Simulation summary

* ZrAgZn11 [C2/m]: r²SCAN elastic stiffness constant C$_{44}$ 81.3 GPa, elastic stiffness constant C$_{55}$ 67.5 GPa, elastic stiffness constant C$_{66}$ 66.1 GPa, elastic stiffness constant C$_{15}$ 1.6 GPa, elastic stiffness constant C$_{25}$ -0.7 GPa, elastic stiffness constant C$_{35}$ 2.2 GPa